Task: estimate the LAK result for neutral phosphorus on the niobium site (PNb) in TaNb2P3 (space group P-6m2, #187) (24-atom cell).
Answer: near-Fermi-level density of states (DOS, window half-width ≈ 0.4 eV) 0.325 states/eV per atom

Q: What does optB88-vdW give for a bismuth-for-selenium substitution (BiSe) (site 4 of 4) in Zr2SSe2Te (space group P3m1, #156) (1 in 12) (remark: doubtful)?
A: The near-Fermi-level density of states (DOS, window half-width ≈ 0.4 eV) is 0.458 states/eV per atom.

Task: estimate the RPBE result for ZrOsP (space group P31m, #157) (remark: doubtful: the average over energy may be far from the value at the Fermi level itself, and can even change the other way).
Answer: near-Fermi-level density of states (DOS, window half-width ≈ 0.4 eV) 0.473 states/eV per atom

Task: estimate the revPBE result for TiMoS4 (space group P-6m2, #187) (remark: doubtful).
Answer: near-Fermi-level density of states (DOS, window half-width ≈ 0.4 eV) 0.206 states/eV per atom